Calculated properties

CaMgIn4S8 [R3m]; r2SCAN shifted to the HSE06 gap; refractive index extrapolated to infinite wavelength 2.44; ε_∞ 5.94; optical constant n at 589 nm 2.67; long-wavelength birefringence 0.024; birefringence (λ = 589 nm) 0.022; energy at which direct absorption first reaches 1 per micrometre 1.93 eV
BaCdZn2F8 [P-1]; r2SCAN shifted to the HSE06 gap; refractive index extrapolated to infinite wavelength 1.50; ε_∞ 2.26; optical constant n at 589 nm 1.51; long-wavelength birefringence 0.022; birefringence (λ = 589 nm) 0.023; Abbe coefficient 79